C₄Br₆ (C2/m) / MACE-MPA-0+D3(BJ) (machine-learned potential) (remark: doubtful: it relaxed to a cell whose proportions differ from the given one's by over 8%) / B_0 6 GPa
CoPtMo (P2₁/m) / HSE06 / total magnetic moment per atom 0.54 μB/atom
TaAuBr₆ (R3̄), at p = 8 GPa / PET-OMAD-S+D3(BJ) (machine-learned potential) / volume per atom 22.4 Å^3/atom
tin monoxide (Pca2₁), [100] axis strained by +3%, remaining dimensions unchanged / DSH / computed lowest direct bandgap 2.763 eV / median photon energy hν for optical transitions 5.413 eV; vs measured: unstrained SnO (P4/nmm): smallest direct gap 2.27 eV
Zn₄CdSe₃Te₂ (Cm) / r²SCAN+rVV10 / electron effective mass m* 0.11 m_e
lutetium oxyiodide (P4/nmm), at the lattice parameters of NpOI / rVV10 / VRH shear modulus G 18.37 GPa / Young's modulus E in the Hill approximation 44.10 GPa / second-order elastic constant C11 97.22 GPa / second-order elastic constant C12 10.83 GPa / second-order elastic constant C13 7.31 GPa
C15 NbCr2 (Fd-3m), at 3 GPa / rVV10 / density of states N(E) averaged over approximately E_F ± 0.2 eV 1.184 states/eV per atom
Fe₃MoB₄ (Pm) / MACE-MPA-0 (machine-learned potential) / volume per atom 8.5 Å^3/atom